MnCo [Pmma] by v2-sregTM => calculated band gap 0.00 eV